Compound; Symmetry; Case; Method; Result
orthorhombic Cl; Cmce, No. 64; -; rev-vdW-DF2; calculated smallest direct gap 2.089 eV
tetragonal O1 Ti2 Zr2; P4/mmm, No. 123; -0.8% biaxial strain in the (110) plane; LAK; volume 17.2 Å³/atom
cubic Co1 Pd7; Fm3̄m, No. 225; on the lattice of CoFe7; PBEsol+DMFT; "largest lasting moment of a d shell in the paramagnet 1.815 μB; largest instantaneous moment of a d shell 1.958 μB"
cubic Cu3 V1; Fm3̄m, No. 225; -; PET-OMat-S (machine-learned potential); lowest optical phonon at the zone centre (negative if imaginary) 173.2 cm⁻¹